crystal & system & theory & remark & lowest-formation-energy charge state with the Fermi level at the valence band edge of amorphous Al$_2$O$_3$ [e] & stable charge q with the Fermi energy at the amorphous Al$_2$O$_3$ conduction-band edge [e] \\
\hline
interstitial oxygen near the interface between amorphous Al$_2$O$_3$ and the underlying amorphous SiO$_2$ & host: amorphous Al$_2$O$_3$, depth from interface 1: 2.6 Å, coordination at charge +1: 1 Al + 1 Si, at charge -2: 1 Al + 1 Si & TASK & one site in one model; shallow levels aren't counted; includes a wider rearrangement of the stack; the defect moves or rebonds away from this site; its depth differs with its charge & -1 & -2 \\